* In2AlSb3 in Cm: HSE06@PBE calculated E_g^dir 0.884 eV